optB88-vdW//r2SCAN+rVV10 run on amorphous HfO2 with 6.7 OH per nm², reaction O-H* + HfCp(NMe2)3 → O-Hf(C5H5)(NMe2)2* + HNMe2 (HfCp(NMe2)3 = (cyclopentadienyl)tris(dimethylamido)hafnium) at a full inhibitor layer of octylphosphonic acid (bound by OctPO3H2 + OH* → PC8H17O3* + H* + H2O; 5.0 per nm²), less one molecule per cell,, 1.19 nm² cell (remark: not checked against measurements; from a constrained structure, not a true saddle; one patch of a glass that a learned potential made; the reference layer relaxed to a lower form) finished: transition-state energy (relative to the separated reactants) = 6.78 eV, activation barrier (from the adsorbed state) = 7.89 eV, shift of the transition-state energy by the inhibitor (inhibited less uninhibited surface, each at its best site) = 8.52 eV
optB88-vdW//r2SCAN+rVV10 run on clean Co(0001), reaction [C4H9O3P]H* + MoCl5 → [C4H9O3P]MoCl4* + HCl at a full inhibitor layer of butylphosphonic acid (bound by BuPO3H2 → PC4H10O3* + ½ H2; 5.4 per nm²), less one molecule per cell,, 1.47 nm² periodic slab model (remark: not checked against measurements; the top may be a constrained point on the way into the layer) finished: transition-state energy (relative to the separated reactants) = -0.01 eV
transition-state theory on rev-vdW-DF2//r2SCAN+rVV10 run on (0001) surface of β-Si₃N₄ bearing 6.0 chlorine atoms and 6.0 NH groups per square nanometer, reaction HfCl4 → HfCl4 (which only trades Cl with the surface, and is left with no bond to it), 1.50 nm² supercell, gas pressure 10 Pa (remark: this method missed its lab check on sticking probabilities; a product has no bond to the surface, and might desorb) finished: log10 of the reverse rate constant in s⁻¹ (250 °C) = -3.3
rev-vdW-DF2//r2SCAN+rVV10 run on amorphous Si₂N₂O surface model with NH₂, OH and NH groups at respective areal densities of 1.7, 3.4 and 3.4 nm⁻², bis(ethylcyclopentadienyl)ruthenium adsorbed on a full inhibitor layer of (dimethylamino)trimethylsilane (bound by SiMe3(NMe2) + H* → SiC3H9* + C2H7N; 2.5 per nm²), 1.18 nm² periodic slab model (remark: not checked against measurements; one patch of a glass that a learned potential made; the slab has a lower form) finished: molecular adsorption energy (negative if bound) = -0.59 eV
transition-state theory on rev-vdW-DF2//r2SCAN+rVV10 run on hydroxylated monoclinic ZrO₂(1̄11) with 4.5 bridging OH nm⁻², reaction Ru(acac)2(CO)2 → Ru(acac)(CO)2* + acac* (Ru(acac)2(CO)2 = bis(acetylacetonato)dicarbonylruthenium), 1.33 nm² supercell, gas pressure 10 Pa (remark: this method missed its lab check on sticking probabilities; a higher saddle may lie on the way; crowded by its periodic images; includes a rearrangement of the surface; the adsorbed molecule has a nearly broken bond; the product can fall back, so it assumes a further step that takes 1 s) finished: log10 of the net rate per site in s⁻¹, ignoring competing reactions (150 °C) = -2.0, log10 of the net rate per site in s⁻¹, ignoring competing reactions (250 °C) = -2.1, log10 of the net rate per site in s⁻¹, ignoring competing reactions (350 °C) = -4.5, log10 of the net rate per site in s⁻¹, ignoring competing reactions (450 °C) = -6.3
transition-state theory on optB88-vdW//r2SCAN+rVV10 run on bare Pt(111), HfCl4 adsorbed on a full inhibitor layer of butanal (bound by butanal → C4H7O* + ½ H2; 5.4 per nm²), less one molecule per cell,, 1.67 nm² cell, gas at 10 Pa (remark: not checked against measurements; the reference layer relaxed to a lower form; with estimated vibrations) finished: log10 of the equilibrium fractional coverage by the intact molecule, ignoring reactions (250 °C) = -3.7
transition-state theory on rev-vdW-DF2//r2SCAN+rVV10 (no better than guessing on published processes) run on adsorbate-free Si(100) with dimers buckled in a p(2×2) pattern relative to a-HfO₂ (OH coverage 6.7 nm⁻²), initial uptake of B2H6 with no inhibitor, precursor gas at 10 Pa (remark: this method missed its lab check on sticking probabilities; first steps on ideal surfaces, not a film's selectivity; one patch of a glass that a learned potential made; the limits are for a further step that takes 1 s or no time; this approach missed its lab check on selectivity; uptake on HfO2 may be too low; uptake on bare Si may be too low) finished: lower limit of log10 of the uptake rate on bare Si over that on HfO2 (400 °C) = 0.9, lower limit of log10 of the uptake rate on bare Si over that on HfO2 (500 °C) = -0.7, lower limit of log10 of the uptake rate on bare Si over that on HfO2 (600 °C) = -1.9, upper limit of log10 of the uptake rate on bare Si over that on HfO2 (400 °C) = 4.2, upper limit of log10 of the uptake rate on bare Si over that on HfO2 (500 °C) = 3.8, upper limit of log10 of the uptake rate on bare Si over that on HfO2 (600 °C) = 3.5
transition-state theory on r2SCAN+rVV10 run on amorphous Al₂O₃ film surface with an areal OH density of 7.2/nm², Mo(CO)6 adsorbed on a full inhibitor layer of octylphosphonic acid (bound by OctPO3H2 → OctPO3H2*; 4.5 per nm²), 1.11 nm² supercell, gas pressure 10 Pa (remark: not checked against measurements; one patch of a glass that a learned potential made; the reference layer relaxed to a lower form; the slab has a lower form; with estimated vibrations) finished: log10 of the equilibrium fractional coverage by the intact molecule, ignoring reactions (250 °C) = -8.3
transition-state theory on optB88-vdW//r2SCAN+rVV10 run on amorphous MoO3 with 4.1 OH per nm² (a model of molybdenum's native oxide), MoCl5 adsorbed on a full inhibitor layer of pyridine (bound by pyridine → C5H4N* + H*; 2.0 per nm²), 1.46 nm² cell, gas at 10 Pa (remark: not checked against measurements; its electronic state is in doubt; one patch of a glass that a learned potential made; with estimated vibrations) finished: log10 of the equilibrium fractional coverage by the intact molecule, ignoring reactions (400 °C) = 0.0
transition-state theory on r2SCAN+rVV10 run on pristine NiAl(110), reaction Hf(OtBu)4 → Hf(OtBu)3* + OtBu* (Hf(OtBu)4 = tetrakis(tert-butoxo)hafnium), 0.92 nm² supercell, gas pressure 10 Pa (remark: this method missed its lab check on sticking probabilities; crowded by its periodic images; the product can fall back, so it assumes a further step that takes 1 s; the saddle may be that of another motion; with estimated vibrations) finished: log10 of the net rate per site in s⁻¹, ignoring competing reactions (150 °C) = -12.4, log10 of the net rate per site in s⁻¹, ignoring competing reactions (250 °C) = -12.2, log10 of the net rate per site in s⁻¹, ignoring competing reactions (350 °C) = -13.6, log10 of the net rate per site in s⁻¹, ignoring competing reactions (450 °C) = -14.5
r2SCAN+rVV10 run on half-monolayer Cl adsorbed in the fourfold hollows of Cu(100) (c(2×2) overlayer), reaction Mo(CO)6 → Mo(CO)5* + CO* (and then CO leaves to the gas), 1.01 nm² periodic slab model (remark: this method missed its lab check on barriers) finished: activation barrier (from the adsorbed state) = 1.46 eV, transition-state energy (relative to the separated reactants) = 1.05 eV
transition-state theory on r2SCAN+rVV10 run on amorphous WO3 with 4.1 OH per nm² (a model of tungsten's native oxide), carrying the product of Ru(PhEt)(Et-chd) → Ru(PhEt)* + Et-chd, H2 adsorbed, 1.46 nm² periodic slab model (remark: not checked against measurements; one patch of a glass that a learned potential made; the precursor's own reaction is doubtful) finished: log10 of the rate constant of molecular desorption in s⁻¹ (350 °C) = 13.1, log10 of the rate constant of molecular desorption in s⁻¹ (450 °C) = 13.0
r2SCAN+rVV10 run on clean Ru(0001), reaction Mn(EtCp)2 → C14H17Mn* + H* (by C-H scission; Mn(EtCp)2 = bis(ethylcyclopentadienyl)manganese), 1.01 nm² periodic slab model (remark: this method missed its lab check on barriers; crowded by its periodic images; the gas's spin state is unsure) finished: transition-state energy (relative to the separated reactants) = -4.28 eV
transition-state theory on rev-vdW-DF2//r2SCAN+rVV10 run on pristine TiN(100), reaction CCTBA → Co2(CO)5(C6H10)* + CO* (CCTBA = dicobalt hexacarbonyl tert-butylacetylene) at a full inhibitor layer of aniline (bound by aniline → C6H6N* + ½ H2; 4.5 per nm²), less one molecule per cell,, 1.78 nm² supercell, gas pressure 10 Pa (remark: not checked against measurements; the product can fall back, so it assumes a further step that takes 1 s; with estimated vibrations) finished: log10 of the net rate per site in s⁻¹, ignoring competing reactions (150 °C) = -27.3, log10 of the net rate per site in s⁻¹, ignoring competing reactions (250 °C) = -25.0, log10 of the net rate per site in s⁻¹, ignoring competing reactions (350 °C) = -23.4
transition-state theory on optB88-vdW//r2SCAN+rVV10 run on model of the native oxide film on cobalt, wurtzite CoO(0001) with bridging OH at a surface density of 5.7 nm⁻², reaction O-H* + RuCpEt(CO)2 → O-RuEt(CO)2* + CpH (RuCpEt(CO)2 = dicarbonyl(cyclopentadienyl)(ethyl)ruthenium), 1.40 nm² supercell, gas pressure 10 Pa (remark: r2SCAN+rVV10 missed its lab check on sticking probabilities; this method nearly closes the oxide's gap) finished: Arrhenius activation energy of the reaction from the adsorbed state (250 °C) = 0.96 eV, log10 of the rate constant of the reaction from the adsorbed state in s⁻¹ (250 °C) = 2.7, log10 of the reverse rate constant in s⁻¹ (250 °C) = 6.4, log10 of the reaction probability per collision (250 °C) = -8.3
r2SCAN+rVV10 run on bare W(110), reaction Hf(MeCp)2Me2 → C14H19Hf* + H* (by C-H scission; Hf(MeCp)2Me2 = dimethylbis(methylcyclopentadienyl)hafnium) at a full inhibitor layer of acetylacetone (enol) (bound by Hacac → C5H7O2* + ½ H2; 2.7 per nm²), less one molecule per cell,, 1.48 nm² cell finished: Bader charge of the reacting C atom at the transition state = -0.49 e, Bader charge of the reacting H atom at the transition state = -0.07 e